1. La2CuGa (space group Pmmn): r2SCAN meta-GGA intrinsic resistivity at 300 K 130.1 uOhm cm
2. B3 MgTe (110): r2SCAN meta-GGA specific surface energy 0.38 J/m²